DFT results

At the r2SCAN meta-GGA level, Na2SnS3 (space group C2/m) shows a shear modulus μ of 30 GPa and a Young's modulus of elasticity of 73 GPa.
At the r2SCAN+rVV10 level, Y₃BiTe₂ (space group Immm) shows a shear modulus μ of 32 GPa and a Young's modulus of elasticity of 83 GPa.